{"formula": "SbSBr (antimony sulfobromide)", "sg": "Pnma", "case": "+1.2% biaxial strain parallel to (100)", "xc": "PBE+D3(BJ)", "mh* (harmonic average over directions) [m_0]": 0.729, "E_strain [meV/atom]": 1.072, "mean biaxial stress (tension positive) [GPa]": 0.567}
{"formula": "MoReS2Se2", "sg": "P3m1", "xc": "PBE+D3(BJ)", "net magnetization [μB per atom]": 0.05}
{"formula": "NbW", "sg": "Cmmm", "case": "-0.75% uniaxial strain along [010]", "xc": "optB88-vdW", "atomic volume [Å³ per atom]": 17.0}
{"formula": "Cr-Au compound CrAu4", "sg": "I4/m", "case": "-0.5% strain applied along the [100] axis", "xc": "MACE-MPA-0 (machine-learned potential)", "E_strain [meV/atom]": 0.098, "uniaxial stress (tension positive) [GPa]": -0.358}